Calculations on tetragonal NbO5V (P4/nmm, #129) (under uniaxial strain of -0.75% in the [100] direction) with optB88-vdW yield a hole mass (harmonic mean over directions) of 2.297 m_e, an energy relative to the unstrained cell of 0.329 meV/atom and a uniaxial stress, positive in tension of -1.018 GPa.